Simulation summary

We ran DFT (r2SCAN) on Au2SbAsS4 (P1) and found that its lattice constant a is 5.663 Å, its lattice constant b is 6.420 Å, its lattice constant c is 6.498 Å, its density is 5.656 g/cm³, its mean distance to the nearest neighbour is 2.304 Å and its shortest distance from S to its first shell of neighbours is 2.278 Å. When SrH2SnO2BrCl (Cm) is calculated with MACE-MPA-0 (machine-learned potential), the volume is 19 Å³/atom.